{"compound": "Sn3S2Se4", "space_group": "P-3m1", "system": "ordering with P-3m1 symmetry, 33% of pairs unlike", "method": "PBE+D3(BJ)", "energy relative to the ordered P3m1 structure [meV per atom]": 0.358}
{"compound": "CoAg", "space_group": "P-6m2", "method": "DFT-LDA", "remark": "doubtful: it includes the strain energy of another functional's geometry", "formation enthalpy [eV atom⁻¹]": 0.50}
{"compound": "MgCu3O4", "space_group": "P-43m", "system": "at 12 gigapascals", "method": "DFT (PBEsol)", "density of electronic states g(E) within roughly 0.2 eV on either side of the Fermi level [states/eV per atom]": 1.057, "maximum local spin moment [Bohr magnetons]": 0.002}
{"compound": "ordered Sc0.375In0.25Al0.375N", "space_group": "C2/m", "system": "+3.38% [100]/[010] shear strain", "method": "DFT (PBEsol)", "calculated band gap Eg [eV]": 1.15}
{"compound": "Hf2S3Se", "system": "sheet", "method": "HSE06@PBE", "electron affinity [eV]": 4.77}
{"compound": "SiCO4", "space_group": "C2", "method": "HSE06@PBE", "calculated Eg^dir [eV]": 6.944}
{"compound": "RbI", "space_group": "P63/mmc", "system": "at 1 GPa, started as wurtzite", "method": "MACE-MPA-0+D3(BJ) (machine-learned potential)", "elastic constant C11 [GPa]": 14.66, "elastic constant C12 [GPa]": 19.88, "elastic constant C13 [GPa]": 1.62, "elastic constant C33 [GPa]": 42.36, "elastic constant C44 [GPa]": 1.46, "H − H(P63/mmc) [meV per atom]": 129.3}
{"compound": "Li2BiNbO6", "space_group": "R-3", "system": "(0001)-plane biaxial strain: +0.5%", "method": "DFT (PBE)", "average electron effective mass [m₀]": 0.73}
{"compound": "calcite-type vanadium(III) borate", "method": "DFT (PBE)", "density of electronic states g(E) within roughly 0.2 eV on either side of the Fermi level [states/eV per atom]": 0.393, "near-EF spin polarization [%]": 100, "maximum local spin moment [Bohr magnetons]": 1.907}
{"compound": "Ga3P2As", "space_group": "P3m1", "method": "DFT (r2SCAN)", "calculated band gap Eg [eV]": 1.62}
{"compound": "SiGe", "space_group": "P3m1", "system": "+0.8% biaxial strain in the (0001) plane", "method": "PBEsol0", "calculated Eg^dir [eV]": 1.551}
{"compound": "ordered CuTlS0.5Se1.5", "space_group": "C2", "method": "PET-OMat-S (machine-learned potential)", "K0 [GPa]": 49}
{"compound": "TiSSe", "space_group": "P3m1", "system": "lattice fixed to that of MoSSe", "method": "r²SCAN+rVV10", "calculated band gap Eg [eV]": 0.00}
{"compound": "Lu12Ni2In3", "space_group": "I4/mmm", "method": "DFT (PBE)", "a-axis length [Å]": 9.469, "lattice constant c [Å]": 9.704}
{"compound": "SnSi2Ge3", "space_group": "I-4m2", "method": "DFT (PBE)", "shear modulus (VRH average) [GPa]": 45.65, "VRH Young's modulus [GPa]": 110.0, "elastic constant C11 [GPa]": 130.2, "elastic constant C12 [GPa]": 16.91, "elastic constant C13 [GPa]": 39.11}
{"compound": "BaScBO3F2", "space_group": "P-62c", "method": "DFT (r2SCAN)", "softest optical mode frequency at q = 0 (negative if unstable) [1/cm]": 77.60}